Simulation summary

Task: estimate the PBEsol, quasi-harmonic to first order result for Ti2CH (P3m1).
Answer: PBEsol coefficient of linear thermal expansion (CLTE) at 300 K, averaged over the three axes 5.4 ppm/°C, average linear thermal expansion coefficient from 300 to 1000 K calculated with PBEsol 7.9 ppm/°C and mode-averaged Grüneisen parameter at 300 K calculated with the PBEsol functional 1.05

Q: What does PBEsol, from the optical spectrum give for monoclinic LuZr3S6 (C2/m) (wavelength: 633, thickness: 200)?
A: The free-carrier plasma energy is 3.97 eV.

Q: What does r2SCAN, of the electrons alone, at long wavelengths give for monoclinic Al(N3)Cl2 (C2/m)?
A: The optical birefringence is 0.212 and the n is 1.680.

Task: estimate the r2SCAN+rVV10 result for HfGeO4 (I41/a).
Answer: calculated density 8.50 g/cm^3, energy relative to competing phases -20 meV atom⁻¹ and cohesive energy E_c 6.59 eV/atom

Q: What does PBEsol, from the optical spectrum give for LaCuO3 (R-3c) (wavelength: 633, thickness: 10)?
A: The free-carrier plasma energy is 4.02 eV.

Q: What does at 0 K, r2SCAN+rVV10 give for monoclinic Cs2TeSeS (Cm)?
A: The largest linear electro-optic coefficient at constant strain is 41.59 pm/V, the maximum n³r (clamped) is 680.8 pm/V and the constant-strain n³r normalised by the permittivity along the field for the most favourable direction is 48.26 pm/V.

Task: estimate the r2SCAN+rVV10 result for orthorhombic TlBaI3 (Cmcm).
Answer: cell volume per atom 46 Å^3/atom

Q: What does r2SCAN+rVV10 give for PdCdAs (F-43m)?
A: The cell volume per atom is 19 Å^3/atom.

Task: estimate the r²SCAN result for hexagonal LiScSi (P-62m).
Answer: cell volume per atom 17 Å^3/atom

Task: estimate the r²SCAN result for orthorhombic Mg2ZnReN4 (Pmn2_1).
Answer: magnetic moment per atom 0.0 Bohr magnetons per atom

Q: What does r²SCAN give for tetragonal Li2Th3As2O4 (I4/mmm) (temperature: 300)?
A: The phonon thermal conductivity κ_ph in the direction where it is highest, from the Boltzmann equation with r2SCAN at 300 K is 10.46 W/m-K, the direction-averaged phonon thermal conductivity of the isotopically pure crystal at 300 K from the Boltzmann transport equation with r2SCAN is 8.39 W/m-K, the Γ_4ph/Γ_total of heat-carrying phonons at 300 K (r2SCAN, BTE) is 6 % and the mean free path above which phonons carry half of the heat at 300 K (Boltzmann transport, r²SCAN) is 23.3 nm.

Q: What does linear response in r2SCAN give for rhombohedral Mo2CuBe3 (R-3m)?
A: The e-ph coupling parameter λ from the r²SCAN meta-GGA is 0.40.